Simulation summary

formula & symmetry & case & functional & remark & result \\
\hline
L10 AuCu & P4/mmm & +2% uniaxial strain along [100] & HSE06 & doubtful & energy relative to the unstrained structure 3.095 meV per atom \\
ZrMo2O8 & Pmn21 & -2% uniaxial strain along [001] & PBEsol & doubtful: the cell isn't fully relaxed & energy relative to the unstrained structure 2.171 meV per atom; uniaxial stress (+ tensile, − compressive) -1.851 GPa \\
ilmenite-type ZnGeO3 & R-3 & -2.4% biaxial strain in the (0001) plane & PET-OMat-S (machine-learned potential) & - & energy relative to the unstrained structure 15.89 meV per atom; average in-plane stress (tensile positive) -10.51 GPa \\
GaInO$_{4}$Zn & R3m & +2% uniaxial strain along [0001] & r2SCAN+D4 & - & energy relative to the unstrained structure 2.810 meV per atom; uniaxial stress (+ tensile, − compressive) 3.942 GPa \\
Cd$_{3}$STe$_{3}$Zn & Pmm2 & +2% uniaxial strain along [001], other dimensions held & r2SCAN & - & energy relative to the unstrained structure 2.167 meV per atom; uniaxial stress (+ tensile, − compressive) 1.123 GPa \\
Al$_{2}$PSb & Pmc2$_{1}$ & +1% biaxial strain in the (001) plane & r2SCAN & - & energy relative to the unstrained structure 2.429 meV per atom; average in-plane stress (tensile positive) 1.556 GPa \\
MoPt3 & Pmmn & +0.8% biaxial strain in the (100) plane & PET-OMat-S (machine-learned potential) & - & energy relative to the unstrained structure 2.662 meV per atom; average in-plane stress (tensile positive) 3.378 GPa \\
orthorhombic PW & - & -1% uniaxial strain along [100] & MACE-MPA-0 (machine-learned potential) & - & energy relative to the unstrained structure 1.254 meV per atom; uniaxial stress (+ tensile, − compressive) -2.705 GPa \\
Hg$_{2}$SeTe & P3m1 & +0.75% uniaxial strain along [1-100] & rev-vdW-DF2 & - & energy relative to the unstrained structure 0.092 meV per atom; uniaxial stress (+ tensile, − compressive) 0.165 GPa \\
BrCl$_{4}$IRb$_{2}$Se & I4mm & -1.2% biaxial strain in the (110) plane & PBEsol+D3(BJ) & - & energy relative to the unstrained structure 1.394 meV per atom; average in-plane stress (tensile positive) -0.466 GPa \\
Ta5V & Cmmm & +2.25% biaxial strain in the (010) plane, other dimensions held & SevenNet-l3i5 (machine-learned potential) & - & energy relative to the unstrained structure 21.99 meV per atom; average in-plane stress (tensile positive) 8.476 GPa \\
F$_{4}$HLi$_{5}$ & R$\bar{3}$m & +3% biaxial strain in the (0001) plane & PBEsol & - & energy relative to the unstrained structure 6.692 meV per atom; average in-plane stress (tensile positive) 4.198 GPa \\
laitakarite (Bi$_{4}$Se$_{3}$) & R$\bar{3}$m & +3% biaxial strain in the (0001) plane & vdW-DF3-opt1 & - & energy relative to the unstrained structure 10.65 meV per atom; average in-plane stress (tensile positive) 2.006 GPa \\
ISeY & Pmmn & -3% biaxial strain in the (001) plane & LDA & - & energy relative to the unstrained structure 16.81 meV per atom; average in-plane stress (tensile positive) -2.776 GPa \\
cubic SZn & - & +1% uniaxial strain along [110] & Stillinger-Weber (force field) & - & energy relative to the unstrained structure 0.361 meV per atom; uniaxial stress (+ tensile, − compressive) 0.585 GPa \\
rock-salt SnTe & Fm$\bar{3}$m & -1% biaxial strain in the (111) plane & PBEsol & - & energy relative to the unstrained structure 1.509 meV per atom; average in-plane stress (tensile positive) -0.710 GPa \\